Computed values

the gas-phase dissociative ionization e⁻ + Ta(NtBu)Br3 → TaBr3 + NtBu⁺ (rearranged) + 2 e⁻; ωB97M-V//ωB97X-D3(BJ) (remark: not checked against measurements; a ground state's spin is unsure); thermodynamic energy threshold E_thr at 0 K 12.26 eV
substrate-free ZrO₂ film 8 cation layers thick, cut parallel to the (112) plane of the tetragonal P42/nmc crystal, planes indexed using lattice constants 3.6, 3.6, 5.2 Å, after adsorption of 1 HF on each face of the 37 Å² cell; LDA on r2SCAN+rVV10 geometries (remark: not checked against measurements; it may have no barrier to the lower form; only metastable); γ_surf (mean of both faces, relative to the crystal and free HF at 0 K) 0.6 J/m^2; ΔE vs. bulk m-phase (P21/c) and free HF at 0 K 223.6 meV per cation; average adsorption energy E_ads per HF molecule, referenced to the clean slab (negative if favourable) -2.798 eV